The recoil ejection of SO2 from the surface of monolayer of MoS2, then modified (S replaced by 2 O: 2.9 per nm²) (kick along the outward normal to the group SO2 as a whole with ligands that it shared with its neighbours, which has 1 S-O and 1 O-Mo bonds to the surface and whose S lies 0.87 Å below the highest atom, 1.40 nm² cell at 0 K, one trajectory after a recoil of 2.577 eV) was studied in r2SCAN molecular dynamics (remark: may be off, as the trajectory didn't conserve energy well), where its normal kinetic energy of SO2 at 20.04 fs equals 1.83 eV, its normal kinetic energy of SO2 at 44.04 fs equals 1.02 eV, its normal kinetic energy of SO2 at 80.04 fs equals 0.40 eV, its normal kinetic energy of SO2 at 266.04 fs equals 0.11 eV, its normal kinetic energy of SO2 at 401.03 fs equals 0.28 eV and its normal kinetic energy of SO2 at 452.03 fs equals 0.36 eV.